With r2SCAN+D3(BJ), we obtain for AsIn₆P₅ [C222, no. 21] a harmonic average of the effective mass of holes over crystal directions of 0.144 m₀.

Calculations on magnesium metastannate [R32, no. 155] with r²SCAN (remark: doubtful) yield a harmonic average of the effective mass of holes over crystal directions of 2.190 m₀.